DFT results

According to DFT (r2SCAN), a (010)-oriented surface of intermetallic TiV₄Cr (C2/m, #12) (10.4 Å thin film) has a WF of 4.63 eV.
At the SOGGA level, the (100) surface of Ti2Pd2In (P4/mbm) (7.4 Å film) shows a WF of 3.98 eV.
At the MS-B86bl level, a (101)-oriented surface of titanium antimonide (Ti₅Sb₃) (I4/mcm, #140) (12.0 Å thin film) shows a WF of 3.87 eV.
At the HISS level, a (112̄0)-oriented surface of intermetallic Co₄ZnGa₃ (R3̄m, #166) (4.0 Å thin film) (remark: doubtful: the cells may be in different spin or electronic states, so their differences needn't come from the stated change) shows a WF of 4.43 eV.
At the BEEF-vdW level, the (0001) surface of Cu3Si (P63/mmc) (4.1 Å film) shows a WF of 4.82 eV.
According to hybrid DFT (HSE06), a (112̄0)-oriented surface of niobium tungsten molybdenum carbide (Nb₂WMoC₄) (P3m1, #156) (7.4 Å thin film) has a WF of 3.96 eV.
According to DFT (r2SCAN), a (100)-oriented surface of barium silver oxide (Ba₂AgO₄) (I4/mmm, #139) (10.3 Å thin film) has a WF of 4.35 eV.
According to DFT (r2SCAN), a (110)-oriented surface of intermetallic Pd₂AuCu₃ (P4/mmm, #123) (6.4 Å thin film) has a WF of 5.04 eV.
At the hybrid DFT (HSE06) level, a (101̄0)-oriented surface of intermetallic RhAl₂ (P6̄2m, #189) (18.4 Å thin film) shows a WF of 4.66 eV.
At the hybrid DFT (HSE06) level, a (110)-oriented surface of magnesium ruthenium rhodium silicide (MgRuRhSi) (F4̄3m, #216) (12.6 Å thin film) shows a WF of 4.31 eV.
At the AM05 level, a (100)-oriented surface of barium gold germanide (BaAu₃Ge) (I4mm, #107) (11.9 Å thin film) shows a WF of 3.44 eV.
At the hybrid DFT (HSE06) level, a (001)-oriented surface of intermetallic Ti₅In₆ (Immm, #71) (6.6 Å thin film) shows a WF of 4.00 eV.
According to DFT (r2SCAN), a (112̄0)-oriented surface of intermetallic BaIrNiCu (R3m, #160) (4.2 Å thin film) (remark: doubtful) has a WF of 3.79 eV.
At the rev-vdW-DF2 level, a (112̄0)-oriented surface of niobium molybdenum ruthenium carbide (NbMoRuC) (P6̄m2, #187) (7.5 Å thin film) shows a WF of 4.25 eV.
According to optB88-vdW, a two-dimensional structure of hafnium bismuth telluride (HfBiTe) (R3̄m, #166) (layer number N = 1) has a WF of 4.83 eV.
At the vdW-DF-C09 level, a (101̄0) surface slab of titanium cobalt germanide (TiCoGe) (~10 Å thick, indexed on the ordered crystal's axes, outermost Co replaced by Mo) shows a WF of 4.11 eV.